Computed values

At the r²SCAN level, chalcopyrite ZnSnP2 (I-42d) shows a G of 43.7 GPa, a Young's modulus (Y) of 109 GPa, a Poisson ratio of 0.25, a density of 4.52 g/cm³, a bulk modulus of 73.6 GPa and a universal elastic anisotropy index of 0.55. Experiment gives ZnSnP2 (I-42d) a density of 4.53 g/cm³ (chalcopyrite, from lattice constants) and a bulk modulus of 69.4 GPa (chalcopyrite, 298 K).
According to r²SCAN, SrYGa3 (Cmcm) has a density of electronic states at εF of 0.52 per eV per atom.
According to r²SCAN, LaNiZn2Al (Imm2) has a mean La Bader volume of 22.1 Å³, a mean Ni Bader volume of 20.4 Å³, a mean Zn Bader volume of 18.5 Å³ and a mean Al Bader volume of 13.0 Å³.
At the r²SCAN level, GaSnO2 (R-3m) shows an elastic constant C11 of 259 GPa, an elastic constant C12 of 118 GPa, an elastic constant C13 of 48.6 GPa, an elastic constant C33 of 374 GPa, an elastic constant C44 of 32.7 GPa and an elastic constant C14 of 5.0 GPa.
At the r2SCAN with spin–orbit coupling level, Li4Ga3Si3O12Br (P-43n) shows a VB spin splitting of 0.00 meV and a spin-orbit-induced spin splitting in the conduction band of 0.00 meV.
At the r²SCAN level, HfZr2NbZn8 (R3m) shows a Hf 5d projected DOS at the Fermi level (states/eV per Hf atom) of 0.75, a Zr 4d projected DOS at the Fermi level (states/eV per Zr atom) of 0.70, a Nb 4d projected DOS at the Fermi level (states/eV per Nb atom) of 1.24 and a Zn 3d projected DOS at the Fermi level (states/eV per Zn atom) of 0.012.
At the r2SCAN+rVV10 level, Cs3Ac2PaTe6 (C2/m) shows a mean Cs Bader volume of 41.5 Å³, a mean Ac Bader volume of 28.2 Å³, a mean Pa Bader volume of 25.4 Å³ and a mean Te Bader volume of 53.2 Å³.
According to r²SCAN, YNi2B (P6222) has an Y 4d projected DOS at the Fermi level (states/eV per Y atom) of 0.37, a Ni 3d projected DOS at the Fermi level (states/eV per Ni atom) of 0.21 and a B 2p projected DOS at the Fermi level (states/eV per B atom) of 0.18.